Simulation summary

Crystal & System & Functional & Remark & Minimum log10 ratio of the uptake rate on Ru(0001) to that on SiO$_{2}$ at 150 °C & Upper limit of log10(R_Ru(0001)/R_SiO$_{2}$) for uptake at 150 °C \\
\hline
bare Ru(0001) versus amorphous SiO2 with 4.1 OH per nm² & initial uptake of (2,4-dimethylpentadienyl)(ethylcyclopentadienyl)ruthenium after the inhibitor acetylacetone (enol) (100 Pa; a layer with a one-molecule gap in each cell wherever it stays), precursor at 10 Pa & transition-state theory on rev-vdW-DF2//r²SCAN+rVV10 (no better than guessing on published processes) & this method missed its lab check on sticking probabilities; first steps on ideal surfaces, not a film's selectivity; one patch of a glass that a learned potential made; the limits are for a further step that takes 1 s or no time; the slab has a lower form; this approach missed its lab check on selectivity; uptake on Ru(0001) may be too high; uptake on SiO2 is rough & -0.7 & 8.7 \\